When CsRbPbF6 (space group P312) is calculated with r2SCAN shifted to the HSE06 gap, the static index of refraction (electronic only) is 1.42, the clamped-ion dielectric permittivity ε(∞) is 2.03, the real part of the complex refractive index at 589 nm is 1.44, the birefringence in the long-wavelength limit is 0.014, the Δn at 589 nm is 0.015 and the Vd is 52.

When Ac2MgRuO6 (space group Fm-3m, No. 225) is calculated with r2SCAN shifted to the HSE06 gap, the static index of refraction (electronic only) is 2.62, the clamped-ion dielectric permittivity ε(∞) is 6.86, the real part of the complex refractive index at 589 nm is 1.63, the absorption threshold for vertical transitions at α = 1 μm⁻¹ is 1.92 eV, the theoretical onset energy in excess of the band gap Eg is 0.28 eV and the absorption threshold for vertical transitions at α = 10 μm⁻¹ is 1.92 eV.

When C24H20O4PRe (space group I-4, No. 82) is calculated with r2SCAN+rVV10 shifted to the HSE06 gap, the static index of refraction (electronic only) is 1.83, the clamped-ion dielectric permittivity ε(∞) is 3.35, the real part of the complex refractive index at 589 nm is 1.88, the birefringence in the long-wavelength limit is 0.062, the Δn at 589 nm is 0.070 and the Vd is 23.

We ran r2SCAN+rVV10 shifted to the HSE06 gap on WMo3Te4Se4 (space group P3m1, No. 156) and found that its static index of refraction (electronic only) is 3.80, its clamped-ion dielectric permittivity ε(∞) is 14.4, its real part of the complex refractive index at 589 nm is 4.57, its birefringence in the long-wavelength limit is 0.802, its Δn at 589 nm is 1.142 and its absorption threshold for vertical transitions at α = 1 μm⁻¹ is 1.52 eV.

When Sc2Se3 (space group R-3m, No. 166) is calculated with r2SCAN+rVV10 shifted to the HSE06 gap, the static index of refraction (electronic only) is 2.69, the clamped-ion dielectric permittivity ε(∞) is 7.23, the real part of the complex refractive index at 589 nm is 3.01, the birefringence in the long-wavelength limit is 0.227, the Δn at 589 nm is 0.325 and the absorption threshold for vertical transitions at α = 1 μm⁻¹ is 2.73 eV.

We ran r2SCAN shifted to the HSE06 gap on NaBa2TcH6 (space group Fm-3m, No. 225) and found that its static index of refraction (electronic only) is 2.25, its clamped-ion dielectric permittivity ε(∞) is 5.07, its real part of the complex refractive index at 589 nm is 2.40, its absorption threshold for vertical transitions at α = 1 μm⁻¹ is 2.60 eV, its theoretical onset energy in excess of the band gap Eg is 0.46 eV and its absorption threshold for vertical transitions at α = 10 μm⁻¹ is 2.96 eV.

When CaGe7N10 (space group Pc, No. 7) is calculated with r2SCAN shifted to the HSE06 gap, the static index of refraction (electronic only) is 2.06, the clamped-ion dielectric permittivity ε(∞) is 4.24, the real part of the complex refractive index at 589 nm is 2.11, the birefringence in the long-wavelength limit is 0.031, the Δn at 589 nm is 0.033 and the Vd is 29.

We ran r2SCAN+rVV10 shifted to the HSE06 gap on RaBrF (space group P4/nmm, No. 129) and found that its static index of refraction (electronic only) is 1.78, its clamped-ion dielectric permittivity ε(∞) is 3.15, its real part of the complex refractive index at 589 nm is 1.80, its birefringence in the long-wavelength limit is 0.011, its Δn at 589 nm is 0.012 and its Vd is 45.

When MnPtS4 (space group C2/m, No. 12) is calculated with r2SCAN+rVV10 shifted to the HSE06 gap, the static index of refraction (electronic only) is 3.74, the clamped-ion dielectric permittivity ε(∞) is 14.0, the real part of the complex refractive index at 589 nm is 4.19, the birefringence in the long-wavelength limit is 0.663, the Δn at 589 nm is 1.000 and the absorption threshold for vertical transitions at α = 1 μm⁻¹ is 1.18 eV.

We ran r2SCAN+U+rVV10 shifted to the HSE06 gap on KSn2VCl8 (space group P-1, No. 2) and found that its static index of refraction (electronic only) is 1.95, its clamped-ion dielectric permittivity ε(∞) is 3.81, its real part of the complex refractive index at 589 nm is 2.02, its birefringence in the long-wavelength limit is 0.080, its Δn at 589 nm is 0.103 and its absorption threshold for vertical transitions at α = 1 μm⁻¹ is 2.95 eV.

When Hg3As2Br2 (space group P-1, No. 2) is calculated with r2SCAN+rVV10 shifted to the HSE06 gap, the static index of refraction (electronic only) is 2.91, the clamped-ion dielectric permittivity ε(∞) is 8.46, the real part of the complex refractive index at 589 nm is 3.46, the birefringence in the long-wavelength limit is 0.427, the Δn at 589 nm is 0.725 and the absorption threshold for vertical transitions at α = 1 μm⁻¹ is 1.90 eV.

We ran r2SCAN shifted to the HSE06 gap on LiNpMo2O8 (space group C2, No. 5) and found that its static index of refraction (electronic only) is 2.39, its clamped-ion dielectric permittivity ε(∞) is 5.73, its real part of the complex refractive index at 589 nm is 2.34, its birefringence in the long-wavelength limit is 0.215, its Δn at 589 nm is 0.644 and its absorption threshold for vertical transitions at α = 1 μm⁻¹ is 1.67 eV.

We ran r2SCAN+U shifted to the HSE06 gap on Na2FeH2F8 (space group C2/m, No. 12) and found that its static index of refraction (electronic only) is 1.55, its clamped-ion dielectric permittivity ε(∞) is 2.39, its real part of the complex refractive index at 589 nm is 1.58, its birefringence in the long-wavelength limit is 0.117, its Δn at 589 nm is 0.145 and its Vd is 15.

When CaCu2S2 (space group I41/amd) is calculated with r2SCAN shifted to the HSE06 gap, the static index of refraction (electronic only) is 2.43, the clamped-ion dielectric permittivity ε(∞) is 5.89, the real part of the complex refractive index at 589 nm is 2.61, the birefringence in the long-wavelength limit is 0.010, the Δn at 589 nm is 0.054 and the Vd is 8.5.

We ran r2SCAN shifted to the HSE06 gap on Mg2HgCdS4 (space group I-42m, No. 121) and found that its static index of refraction (electronic only) is 2.22, its clamped-ion dielectric permittivity ε(∞) is 4.93, its real part of the complex refractive index at 589 nm is 2.36, its birefringence in the long-wavelength limit is 0.003, its Δn at 589 nm is 0.013 and its absorption threshold for vertical transitions at α = 1 μm⁻¹ is 2.61 eV.

We ran r2SCAN+rVV10 shifted to the HSE06 gap on C11H10Br2O3 (space group P21) and found that its static index of refraction (electronic only) is 1.79, its clamped-ion dielectric permittivity ε(∞) is 3.21, its real part of the complex refractive index at 589 nm is 1.84, its birefringence in the long-wavelength limit is 0.295, its Δn at 589 nm is 0.353 and its Vd is 21.

When Bi16O25 (space group I-42m, No. 121) is calculated with r2SCAN shifted to the HSE06 gap, the static index of refraction (electronic only) is 2.98, the clamped-ion dielectric permittivity ε(∞) is 8.87, the real part of the complex refractive index at 589 nm is 2.46, the birefringence in the long-wavelength limit is 0.467, the Δn at 589 nm is 0.098 and the absorption threshold for vertical transitions at α = 1 μm⁻¹ is 0.55 eV.

We ran r2SCAN shifted to the HSE06 gap on Pr4CuO7 (space group C2/m, No. 12) and found that its static index of refraction (electronic only) is 2.11, its clamped-ion dielectric permittivity ε(∞) is 4.46, its real part of the complex refractive index at 589 nm is 2.21, its birefringence in the long-wavelength limit is 0.368, its Δn at 589 nm is 0.537 and its Vd is 12.

When C9H12N4O (space group P-1) is calculated with r2SCAN+rVV10 shifted to the HSE06 gap, the static index of refraction (electronic only) is 1.73, the clamped-ion dielectric permittivity ε(∞) is 2.98, the real part of the complex refractive index at 589 nm is 1.76, the birefringence in the long-wavelength limit is 0.317, the Δn at 589 nm is 0.354 and the Vd is 29.

When KSbO(OH)4 (space group P-1, No. 2) is calculated with r2SCAN shifted to the HSE06 gap, the static index of refraction (electronic only) is 1.62, the clamped-ion dielectric permittivity ε(∞) is 2.64, the real part of the complex refractive index at 589 nm is 1.64, the birefringence in the long-wavelength limit is 0.022, the Δn at 589 nm is 0.023 and the Vd is 57.

We ran r2SCAN shifted to the HSE06 gap on Zn2(SeO4)(TeO3) (space group P21, No. 4) and found that its static index of refraction (electronic only) is 1.86, its clamped-ion dielectric permittivity ε(∞) is 3.45, its real part of the complex refractive index at 589 nm is 1.89, its birefringence in the long-wavelength limit is 0.033, its Δn at 589 nm is 0.036 and its Vd is 37.

We ran r2SCAN+rVV10 shifted to the HSE06 gap on C8H2Cl5N (space group P21/m, No. 11) and found that its static index of refraction (electronic only) is 1.86, its clamped-ion dielectric permittivity ε(∞) is 3.46, its real part of the complex refractive index at 589 nm is 1.92, its birefringence in the long-wavelength limit is 0.355, its Δn at 589 nm is 0.421 and its Vd is 18.

We ran r2SCAN shifted to the HSE06 gap on MgSn(SO4)3 (space group R3c, No. 161) and found that its static index of refraction (electronic only) is 1.57, its clamped-ion dielectric permittivity ε(∞) is 2.46, its real part of the complex refractive index at 589 nm is 1.58, its birefringence in the long-wavelength limit is 0.003, its Δn at 589 nm is 0.005 and its Vd is 63.

We ran r2SCAN+U shifted to the HSE06 gap on Sr2CrSbO6 (space group P21/c, No. 14) and found that its static index of refraction (electronic only) is 1.97, its clamped-ion dielectric permittivity ε(∞) is 3.86, its real part of the complex refractive index at 589 nm is 2.00, its birefringence in the long-wavelength limit is 0.012, its Δn at 589 nm is 0.012 and its Vd is 36.